## bare RuAl(110), surface Ru atom (bonded to 6 Al and 4 Ru, and to S of the adsorbate; 0.1 Å above the adsorbate-free surface's top heavy atom; one of 2 alike) beside intact adsorbed BuSH, coverage 1.00 per nm²
r²SCAN+rVV10 results
remark: at best metastable, as a reacted form is lower
minimum Ru–Al bond length: 2.58 Å
longest Ru–Al bond length: 2.70 Å
d_min(Ru–Ru): 2.93 Å
Ru-Ru bond length (max): 3.07 Å
r(Ru_surf–S_ads): 2.29 Å